First-principles data

compound	symmetry	case	method	remark	result
ordered AlSb0.75As0.25	P-43m	Rh at the Al position, an ordered alloy	DD-RSH-CAM	a charge may not be stable	lower end of the stable charge-state range -2 e
low-density a-InGaZnO4 (ρ = 4.75 g/cm³)	-	In atom (neighbours O at 2.11, 2.13, 2.20, 2.24, 2.25 and 2.38 Å; nearest metal Ga at 3.04 Å; 3.68 Å from the defect) at interstitial H (charge 0; as a hydroxyl; nearest metals Ga at 2.4 Å, Zn at 2.6 Å, In at 2.7 Å, Ga at 3.2 Å and Zn at 3.2 Å)	r2SCAN	a learned potential made the glass; it may ionize in a larger cell	N_s↑ − N_s↓ in the atom's PAW sphere 0.008 electrons; α minus β p-electron population in the atom's PAW sphere 0.000 electrons; d-projected spin population within the atomic PAW sphere 0.001 electrons
amorphous Ga-Zn oxide (Ga:Zn = 5:1)	-	Ga atom (neighbours O at 1.91, 1.95, 1.97, 1.97, 1.99 and 2.32 Å; nearest metal Ga at 2.80 Å; 2.36 Å from the defect) at interstitial H (charge +1; as a hydroxyl; nearest metals Ga at 2.3 Å, Ga at 2.4 Å, Ga at 2.7 Å, Ga at 2.9 Å and Ga at 3.1 Å)	r2SCAN	not checked against measurements; a learned potential made the glass; without the cell's charged background, about 0.2 eV higher per unit of positive charge; with the core hole its sign may differ	Ga 1s binding energy shift in the initial-state approximation, relative to the Ga mean in the pristine film 0.07 eV; change in the atom's initial-state Ga 1s binding energy on introducing the defect 0.45 eV
decomposition of adsorbed Ru(acac)3 to adsorbed Ru(acac)2 and adsorbed acetylacetonate on the ruthenium (0001) surface precovered with 15.7 zinc atoms per square nanometer	-	1.59 nm² cell, acac: acetylacetonate	harmonic transition-state theory on RPBE//rev-vdW-DF2	DFT didn't follow the whole path; may be too fast, as any rise to the separated fragments isn't counted; the reactant is unbound in this method, so this means little	log10 of the rate constant of the forward reaction in s⁻¹ at 200 °C -15.9; log10 of the rate constant of the forward reaction in s⁻¹ at 300 °C -11.1; log10 of the rate constant of the forward reaction in s⁻¹ at 400 °C -7.8
Si-H bond breaking by aqueous HF2⁻ etchant on silicon (SiH(SiH3)(OH)-H cluster model)	-	3 further explicit waters, etchant at 1 mol/L, associative path	LC-ωPBE-D3(BJ)/SMD//B3LYP-D4	this method missed its lab check	relative Gibbs energy of the pre-reactive complex (25 °C, separated reactants as zero) 23.9 kJ/mol; ΔG‡(TS1) vs. separated reactants (Si–F formation, 25 °C) 61.0 kJ/mol; ΔG of the adduct intermediate with respect to the separate reactants at 25 °C 33.3 kJ/mol; ΔG(TS2, Si–H cleavage + H transfer) vs. separated reactants at 25 °C 60.4 kJ/mol; relative Gibbs energy of the post-reaction complex (25 °C, separated reactants as zero) -72.2 kJ/mol
cubic yttrium oxide	Ia-3	Ge-Ge pair (Ge_Y–Ge_Y), charge -1, spin 1/2, on the Y site with 6 O at a mean 2.28 Å and the Y site with 6 O at a mean 2.28 Å, about C1 symmetry, nucleus: O with 1 Ge at 1.78 Å and 2 Y at 2.22 to 2.50 Å, 1.78 Å from the atom with the most spin	r²SCAN on HSE06 geometries	this charge is never the stable one; in a test radical the isotropic part was over 25% off the all-electron value	¹⁷O hyperfine coupling (A_xx + A_yy + A_zz)/3 -52.1 MHz; ¹⁷O dipolar hyperfine coupling T (A∥ = a_iso + 2T) -18.2 MHz
hafnon (hafnium silicate)	-	F-Si pair (F_O–Si_Hf), charge 0, spin 1/2, about C1 symmetry, nucleus: Si with 3 O at 1.70 to 1.75 Å, part of the defect and with the most spin	HSE06	the isotropic part lacks core polarization	²⁹Si isotropic hf coupling (A_xx + A_yy + A_zz)/3 -2367 MHz; anisotropic ²⁹Si hyperfine constant b (A∥ = a + 2b) -54.3 MHz
a-GaZnO (Ga:Zn = 1:2)	-	O atom (bonded to 1 Ga and 2 Zn at 1.82 to 1.95 Å), defect-free, quenched sample 3	LAK on r²SCAN geometries	such values missed their lab check; a learned potential made the glass	¹⁷O QCC (C_Q) 5.10 MHz
acid dissociation [Ge(C2H3O2)(C2H4O2)(OH)3] ⇌ [Ge(C2H3O2)2(OH)3]⁻ + H⁺ in water	-	ligand, in any protonation state: acetate	DLPNO-CCSD(T)/CBS//B3LYP-D4 plus ωB97M-V/SMD solvation with no outer waters and a literature proton hydration energy	the same calculation in ωB97M-V/SMD missed its lab check; the method's mean absolute error on like measurements is 4.4 log units	pKa (25 °C) 1.6
HfO2	Pca21	polar orthorhombic structure, axes b < c < a, in tension along [100], other stresses relaxed	r2SCAN	-	transverse strain ε_[010] under an applied tensile strain of 1% -0.3 %; transverse strain ε_[010] under an applied tensile strain of 2.5% -0.7 %; transverse strain ε_[010] under an applied tensile strain of 3.8% -1.0 %; transverse strain ε_[010] under an applied tensile strain of 4.4% -1.1 %; transverse strain ε_[010] under an applied tensile strain of 5% -1.1 %
TaCl5 adsorbed on hydroxylated bixbyite In2O3(111) with 3.4 × 10¹⁴ bridging OH per cm²	-	coverage 0.56 per nm², intact	ωB97M-V//r²SCAN+rVV10	not checked against measurements; a bond of the surface opens	E_slab+ads − E_slab − E_ads,free -3.43 eV
Si–Si bond cleavage in the SiGe cluster model SiF3-Si(SiH3)2GeH3 by HF2⁻ in aqueous solution	-	3 further explicit waters, etchant at 1 mol/L, associative path	LC-ωPBE-D3(BJ)/SMD//B3LYP-D4	this method missed its lab check; no saddle was found, so a constrained structure stands in for it	ΔG‡(TS1) vs. separated reactants (Si–F formation, 25 °C) 29.6 kJ/mol
ligand swap between SiH[N(CH3)2]3 and Si2H6 in the gas phase, forming SiH2[N(CH3)2]2 + CH3N(CH3)SiH2SiH3	-	-	ωB97X-D3(BJ)	-	Δ_rS(298 K, 1 bar) 36.1 J/(mol K); ΔZPVE from reactants to products 1.8 kJ/mol
solid Sm(C2H12B2N)3(thf) (C2H12B2N has SMILES [BH3-][N+]([BH3-])(C)C)	-	molecular crystal, space group Pca21, 8 formula units per primitive cell	r²SCAN+rVV10//rev-vdW-DF2	the same calculation in rev-vdW-DF2 missed its lab check on differences between like compounds	ΔE_sub (static, no vibrations) 134.4 kJ/mol; latent heat of sublimation at 298 K, estimated by subtracting 2RT from the static energy 129.5 kJ/mol
molybdenum solute at the Σ3[1-10](112) symmetrical tilt grain boundary in body-centered cubic tungsten	-	one solute atom per 0.74 nm²	r2SCAN	this method missed its lab check	E_seg,min (from a bulk W substitutional site, negative if bound) -0.05 eV
a-GaZnO (Ga:Zn = 1:1)	-	Ga atom (with a share of the trapped electrons; neighbours O at 1.86, 1.87 and 1.89 Å; nearest metal Ga at 2.58 Å; 2.88 Å from the defect) at interstitial H (charge -1; as a hydroxyl; nearest metals Zn at 2.6 Å, Ga at 2.6 Å, Zn at 2.7 Å, Zn at 2.8 Å and Ga at 2.9 Å)	LAK on r²SCAN geometries	such values missed their lab check; a learned potential made the glass; metals trap two of the electrons; the sign means little, as η is near 1	⁷¹Ga quadrupole coupling C_Q (eQV_zz/h) 10.5 MHz; electric field gradient asymmetry parameter 0.98
amorphous indium gallium zinc oxide with an atomic ratio of In:Ga:Zn = 2:1:3	-	O atom (bonded to 4 Zn; 3.52 Å from the defect) at an O vacancy (charge +2; the missing O was bonded to 1 In, 1 Ga and 2 Zn; nearest metals Zn at 2.2 Å, Ga at 2.3 Å, Zn at 2.4 Å, In at 2.6 Å and Zn at 3.4 Å)	LAK on r²SCAN geometries	such values missed their lab check; a learned potential made the glass	¹⁷O QCC (C_Q) -2.59 MHz
SiH2I2 adsorbed on Si-terminated tetragonal MoSi2(112) precovered with 14.5 F per nm²	-	1.24 nm² cell	optB88-vdW//rev-vdW-DF2	the same calculation in rev-vdW-DF2 missed its lab check on clean surfaces; the surface itself rearranges; an adsorbed state may be short-lived; the layer has a lower arrangement that the search missed; may include a further rebuilding of the surface	chemisorption or physisorption energy (negative if bound) -0.57 eV; coverage-induced change in adsorption energy from the clean surface (positive if weaker) 0.14 eV
Mo3Al	Pm-3n	dissolved Ga, rich limits set by the pure elements or spontaneous vacancies, ignoring other compounds	optB86b-vdW on r²SCAN geometries	the same calculation in r2SCAN missed its lab check; this route is in doubt	equilibrium activation energy Q for diffusion via Mo vacancies in the Mo-rich limit, measured from its lowest-energy site 7.32 eV; Al-rich equilibrium activation enthalpy of diffusion via V_Mo, with its most stable site as the zero of energy 5.80 eV
β-gallium oxide	-	Sn-Zn pair (Sn_Ga–Zn_Ga), charge 0, on the Ga site with 6 O at 1.94 to 2.07 Å, atom: Sn with 6 O at 1.99 to 2.12 Å, part of the defect	HSE06 ΔSCF on r²SCAN geometries	such values missed their lab check, which had only other elements	ΔE_B(Sn 3d) relative to Sn_Ga (q = +1) -0.50 eV
Aurivillius-phase strontium bismuth tantalate	Cmc21	Ga at the Ta position, with the pure elements as reservoirs	r²SCAN with HSE06 band edges	not checked against measurements	formation energy (E_F = E_g/2) 6.13 eV; lowest-formation-energy charge state at midgap -2 e
OH on S's site in free-standing monolayer GeS (puckered)	-	-	r²SCAN+rVV10 + SOC	such values missed their lab check	(+1/0) level relative to the valence band maximum 0.89 eV; (+1/0) level's depth below the conduction band minimum 1.07 eV; Fermi-level position of the +1/0 charge-state transition, with the vacuum level as zero -4.45 eV; (0/−1) level relative to the valence band maximum 1.36 eV; (0/−1) level's depth below the conduction band minimum 0.60 eV; Fermi-level position of the 0/-1 charge-state transition, with the vacuum level as zero -3.98 eV
gas-phase ligand exchange between ZrF4 and SiH(CH3)3 to form ZrHF3 and SiF(CH3)3	-	-	transition-state theory with Eckart tunneling on ωB97M-V//ωB97X-D3(BJ)	not checked against measurements	log10(k_∞/cm³ molecule⁻¹ s⁻¹) at 100 °C -25.6; log10(k_∞/cm³ molecule⁻¹ s⁻¹) at 200 °C -23.2; log10(k_∞/cm³ molecule⁻¹ s⁻¹) at 300 °C -21.7; log10(k_∞/cm³ molecule⁻¹ s⁻¹) at 400 °C -20.5
w-aluminum nitride	-	Ca-Ti pair (Ca_Al–Ti_Al), charge -1, spin 1/2, about Cs symmetry, nucleus: Ti with 4 N at 1.90 to 2.05 Å, part of the defect and with the most spin	PBEsol on HSE06 geometries	transition-metal guests' couplings missed their lab check; much of the isotropic part may be the PAW potential's error; the orbital term is left out, and may be large	isotropic HFCC of titanium-47 26.8 MHz
a-SiO2 with 4.1 surface OH sites per nm²	-	band of the rock of CH3 bonded to Si (mixed with the antisymmetric Si-C stretch of CH3 bonded to Si; the lower in wavenumber of 2 such; one mode per cell) at the reacting site after the step O-H* + SiMe3(OEt) → O-SiMe2(OEt)* + CH4, 1.5 nm² cell	r²SCAN+rVV10	not checked against measurements; one small patch, and a learned potential made the glass; the product may have lower forms	IR intensity per cell with the field normal to the surface 0.9 km/mol
zinc-blende indium phosphide	-	Pd at the In position, in its lowest form at each charge	DD-r²SCAN	the spin is unsure	lowest eigenvalue of the elastic dipole tensor in charge state -1, with the Fermi level at the VBM (positive for lattice expansion) -8.2 eV; intermediate principal value of the force dipole tensor (elastic dipole, positive for dilation of the crystal) in the -1 charge state, E_F at the valence band top -7.4 eV; largest elastic dipole eigenvalue at charge -1, Fermi energy at the valence-band maximum (positive if the lattice expands) -1.2 eV
SiH2Cl2* → SiHCl2* + H* on Co/Si-terminated CoSi(100) with 3.2 Me-amd per nm²	-	1.56 nm² cell, Me-amd: N,N'-dimethylacetamidinate	r²SCAN+rVV10//rev-vdW-DF2	the same calculation in rev-vdW-DF2 missed its lab check on clean surfaces' barriers; the layer has a lower arrangement that the search missed; any barrier to entering the layer is left out; only an estimate, as no saddle converged; the slab's lower magnetic state isn't used; the top lies below the separated reactants or products	E_TS relative to the gas-phase reactant -0.76 eV
tantalum trialuminide (TaAl3)	I4/mmm	D022 structure, under a constant hydrostatic tension of 2 GPa, in shear on (001) along [010], other stresses relaxed, stress and strain counted from the hydrostatic state	r2SCAN	past the first instability in r2SCAN	minimum Ta–Al distance at maximum stress among atoms that are neighbors in the unstrained crystal 2.67 Å; d_max(Ta–Al) at peak stress over pairs that are neighbors at zero strain 3.59 Å; minimum Al–Al distance at maximum stress among atoms that are neighbors in the unstrained crystal 2.63 Å; length of the longest original Al–Al bond at the stress maximum 3.41 Å
a free-standing (110) film of 6 cation layers cut from tetragonal (P42/nmc) ZrO2	-	indexed on a 3.6 × 3.6 × 5.2 Å cell, with 1 × (3 O replaced by 2 N) on each face per 26 Å² cell	HSE06 on r²SCAN+rVV10 geometries	not checked against measurements; it may have no barrier to the lower form; only metastable; the k-mesh can miss a band edge	average ionization potential of the two surfaces 7.37 eV; depth of the conduction band minimum below the vacuum level, averaged over both faces 3.37 eV; calculated band gap (counting any surface states) 4.01 eV
entrance complex for the WCl4 + GeH3Cl abstraction channel of the gas-phase WCl5 + GeH3 reaction	-	triplet	ωB97X-D3(BJ)	-	ΔS with respect to the free reactants at 298 K and 1 bar -149.0 J/(mol K); internuclear distance R(W–Ge) of the additional bond between the two reactant fragments 3.19 Å; W-Ge MBO (additional reactant–reactant bond) 0.24; internuclear distance R(W–H) of the additional bond between the two reactant fragments 2.01 Å; W-H MBO (additional reactant–reactant bond) 0.27; sum of Hirshfeld charges on the atoms of the first reactant -0.16 e
cubic boron nitride	-	Fe at the B position, charge 0, spin 5/2, about Td symmetry, nucleus: B with 4 N at 1.53 to 1.58 Å, 2.61 Å from the atom with the most spin, mean of 12 alike	HSE06	in a test radical the isotropic part was over 25% off the all-electron value	smallest-magnitude principal value of the ¹¹B hyperfine tensor 0.17 MHz; intermediate-magnitude principal value of the ¹¹B hyperfine tensor 0.56 MHz; largest-magnitude principal value of A(¹¹B) 4.20 MHz; core-polarization contribution to the ¹¹B isotropic hyperfine coupling constant -0.02 MHz
rhombohedral lanthanum aluminate	R-3c	Ca at the La position, net spin 1 μB at charge 0 and 0 μB at charge -1	HISS	-	offset ΔQ of the potential energy curve minima for charge states 0 and -1 2.87 amu^½ Å; maximum displacement of any atom between the q = 0 and q = -1 geometries 0.19 Å